Computed values

When NiAs-type iron monoselenide is calculated with PBE, the net spin moment is 1.19 μB/atom.
We ran LAK on CrN3Ta2 (P-62m) (under 9 GPa pressure) and found that its net spin moment is 0.27 μB/atom.
We ran PBE on CoRu (P3m1) and found that its net spin moment is 0.69 μB/atom.
We ran PW91 on CoMnNi3Pt3 (Pmm2) and found that its net spin moment is 1.09 μB/atom.
When Cr2CsF9Rb2 (P6_3/mmc) is calculated with r2SCAN, the net spin moment is 0.00 μB/atom.
When rutile manganese(IV) oxide (biaxial ε∥ = -1.5%, (001) plane) is calculated with r2SCAN, the net spin moment is 0.00 μB/atom.
We ran TPSS on MnRuPt2Ni4 (Pmm2) and found that its net spin moment is 1.09 μB/atom.
When F6K2MoNa (Fm-3m) is calculated with PBE, the net spin moment is 0.30 μB/atom.